Simulation summary

Hg2 Mg1 S1 Te2 (P3m1, no. 156) by rMGGAC => hole effective mass m$_{h}$* harmonically averaged over directions 0.249 m0
ordered Ba$_{0.25}$Sr$_{0.25}$Ca$_{0.5}$O$_{2}$ (C2/m, no. 12) by DFT (LDA) (remark: doubtful) => hole effective mass m$_{h}$* harmonically averaged over directions 2.024 m0
ordered SrCaMgSbAs$_{0.5}$P$_{0.5}$ (Cm, no. 8) by r²SCAN+D3(BJ) => hole effective mass m$_{h}$* harmonically averaged over directions 0.343 m0, mixing energy relative to Sr$_{2}$Ca$_{2}$Mg$_{2}$AsP$_{3}$ and Sr$_{2}$Ca$_{2}$Mg$_{2}$Sb$_{3}$As in the Cm structure 20.24 meV atom⁻¹
Ag4Au2TaNbSe7S (Pm) by DFT-r2SCAN => hole effective mass m$_{h}$* harmonically averaged over directions 0.581 m0, maximum zone-centre phonon frequency ω$_{max}$ of the modelled cell 377.4 1/cm, mixing energy relative to Ag$_{4}$Au$_{2}$TaNbS$_{8}$ and Ag$_{4}$Au$_{2}$TaNbSe$_{8}$ in the P-4m2 structure -2.344 meV atom⁻¹
Sn2PbSi5 (Cm) by TASK => hole effective mass m$_{h}$* harmonically averaged over directions 0.110 m0
ordered VI$_{0.25}$Br$_{1.75}$ (P3m1, no. 156) by r²SCAN+D3(BJ) (remark: not the ground state) => hole effective mass m$_{h}$* harmonically averaged over directions 3.012 m0, maximum zone-centre phonon frequency ω$_{max}$ of the modelled cell 250.6 1/cm, largest atomic spin magnetic moment 2.723 μ_B, mixing energy relative to VI$_{2}$ and VBr$_{2}$ in the P-3m1 structure 6.694 meV atom⁻¹
Mg4ZnS3Se2 (R3m) by DFT-r2SCAN => hole effective mass m$_{h}$* harmonically averaged over directions 0.485 m0
ordered Sr$_{0.5}$Ca$_{0.5}$O (R-3m, no. 166) by vdW-DF2 => hole effective mass m$_{h}$* harmonically averaged over directions 0.889 m0